Crystal	Symmetry	Theory	low-frequency dielectric constant	lab value
BeZr$_6$Cl$_{12}$	R$\bar{3}$	r²SCAN	7	-
ZnBe(CN$_2$)$_2$	I$\bar{4}$2d	r2SCANh	7	-
Ba2Hg(BO3)2	Aea2	r2SCAN0	7	-
AsP$_4$	Cmc2$_1$	HSEsol	7	-
K$_2$Hf$_3$O$_6$(O$_2$)	P$\bar{1}$	r2SCAN0	11	-
TlBiTe$_2$	R$\bar{3}$m	r2SCAN+rVV10	95	-
sodium tin bromide	R3c	r2SCAN+rVV10	21	-
Mg5WC4	Pmmn	r2SCANh	14	-
MnZnP$_7$	P1	r²SCAN	21	-
K$_2$Be$_2$Si$_3$O$_9$	P2$_1$/c	r²SCAN	6	-
rhombohedral BiFeO$_3$	R3c	r2SCAN+U, with HSE06's ε∞	42	static permittivity = 40 (300 K, at 9.4 GHz)
CuBe$_2$BS$_4$	Pmn2$_1$	GGA-PBEsol	8	-
sillenite Bi$_{12}$SiO$_{20}$	-	r2SCANh	44	static permittivity = 56 (dc)
Tb$_3$Cu$_3$Sb$_4$	I$\bar{4}$3d	r²SCAN	30	-
CdTi3O7	Cc	HSE	46	-
NaBiSe$_2$	R$\bar{3}$m	r²SCAN	47	-
Hf$_2$O(SO$_4$)$_3$	R$\bar{3}$c	r²SCAN	9	-
Mg$_2$ZnP$_2$	P3m1	r2SCANh	23	-
vaterite LuBO3	C2/c	PBE0	12	-
Ga$_2$O$_3$	Cmc2$_1$	r²SCAN	7	Ga2O3 (C2/m): static permittivity = 9.93
GaHf$_2$TaO$_8$	I$\bar{4}$2m	r²SCAN	31	-
WO$_3$	P2$_1$/c	r2SCAN+U	40	WO3 (monoclinic, P21/c): static permittivity = 1000 (298 K, approximate value)
Li$_2$TiS$_3$	R$\bar{3}$	r²SCAN	50	-
β-TaON	P21/c	r2SCANh	24	-
Na1 S4 Sn1 Y1	P2/c	HSEsol	12	-
Zn$_{10}$Si$_9$As$_{12}$P$_4$Te$_4$	I$\bar{4}$	r2SCANh	12	-
Bi$_2$Ti$_2$O$_7$	Cc	r2SCANh	120	Bi2Ti2O7 (Fd-3m): static permittivity = 104
LiSrAsO$_4$	P31c	r²SCAN	8	-
LaY$_2$Ta$_3$O$_{12}$	C2/c	r²SCAN	21	-
Cu$_2$NiTiO$_4$	C2/m	r2SCAN+U, with HSE06's ε∞	26	-
Gd$_9$Ti$_6$NbO$_{28}$	Pm	r2SCAN, with HSE06's ε∞	67	-
CeHf$_3$Zr$_4$O$_{16}$	I$\bar{4}$m2	r²SCAN	54	-